NEVPT2 run on La2MgZrO6 in P21/c finished: Ni²⁺ ³T_2 absorption band energy = 1.03 eV, Ni²⁺ ³T_1(F) absorption band energy = 1.75 eV, Ni(II) ³T1(P) d–d band energy = 3.34 eV
NEVPT2 run on VMgNaO4 in R-3 finished: Ni²⁺ ³T_2 absorption band energy = 1.11 eV, Ni²⁺ ³T_1(F) absorption band energy = 1.88 eV, Ni(II) ³T1(P) d–d band energy = 3.46 eV
NEVPT2 run on Cs2Mg2S3O12 in P2_13 finished: Ni²⁺ ³T_2 absorption band energy = 0.75 eV, Ni²⁺ ³T_1(F) absorption band energy = 1.29 eV, Ni(II) ³T1(P) d–d band energy = 3.01 eV
NEVPT2 run on Y10Mg11In12O44 in P-1 finished: Ni²⁺ ³T_2 absorption band energy = 0.77 eV, Ni²⁺ ³T_1(F) absorption band energy = 1.31 eV, Ni(II) ³T1(P) d–d band energy = 3.01 eV